Simulation summary

Calculations on orthorhombic Rb2BeSiTe4 (Fddd) with r2SCAN+rVV10 yield a mean net atomic charge of Rb from Bader analysis of 0.82 e, a mean net atomic charge of Be from Bader analysis of 1.54 e, a mean net atomic charge of Si from Bader analysis of 1.04 e and a mean net atomic charge of Te from Bader analysis of -1.06 e.